Calculated properties

Mg2BiS (R-3m) was studied in MVS, where its DOS near EF (about ±0.2 eV) equals 0.209 states/eV per atom and its average electron speed at the Fermi level equals 9.486 10⁵ m/s.

CaCuPtSi2 (I-4m2) was studied in MS1, where its DOS near EF (about ±0.2 eV) equals 0.427 states/eV per atom.

Nb4SiC2P (P-6m2) was studied in HSE06, where its DOS near EF (about ±0.2 eV) equals 0.263 states/eV per atom.

Within HSE06, ZrIrPdAl (F-43m) is found to have a DOS near EF (about ±0.2 eV) of 0.425 states/eV per atom and an average electron speed at the Fermi level of 6.028 10⁵ m/s.

Within PBEsol, CoAu (P4/nmm) is found to have a DOS near EF (about ±0.2 eV) of 0.802 states/eV per atom, an average electron speed at the Fermi level of 3.398 10⁵ m/s, a DOS spin polarization near EF of -62.79 % and a maximum site-projected spin moment of 1.712 μB.

Within LAK, MgPd5Te (P4/mmm) is found to have a DOS near EF (about ±0.2 eV) of 0.312 states/eV per atom.

Ni2AgGa2 (P-3m1) was studied in PBEsol, where its DOS near EF (about ±0.2 eV) equals 0.463 states/eV per atom, its G_Hill equals 30.79 GPa, its Young's modulus (Voigt–Reuss–Hill average) equals 85.88 GPa, its elastic stiffness c11 equals 180.2 GPa, its elastic stiffness c12 equals 126.9 GPa and its elastic stiffness c13 equals 86.16 GPa.

TiGa (Amm2) was studied in WC, where its DOS near EF (about ±0.2 eV) equals 0.972 states/eV per atom.

Within r2SCAN+SOC, TaAu3 (P4/mmm) is found to have a DOS near EF (about ±0.2 eV) of 0.529 states/eV per atom and an average electron speed at the Fermi level of 6.556 10⁵ m/s.

Within r2SCAN-L, Ca4MgAg (P4/mmm) is found to have a DOS near EF (about ±0.2 eV) of 0.969 states/eV per atom.

Within SCAN+rVV10, TaPtSe3Te (Cm) ((100) biaxial strain, ε = -3.6%) (remark: doubtful: the average over energy may be far from the value at the Fermi level itself, and can even change the other way) is found to have a DOS near EF (about ±0.2 eV) of 0.560 states/eV per atom.

Within HSE06, Sc2ZrAuCu2Al3 (Amm2) is found to have a DOS near EF (about ±0.2 eV) of 0.484 states/eV per atom.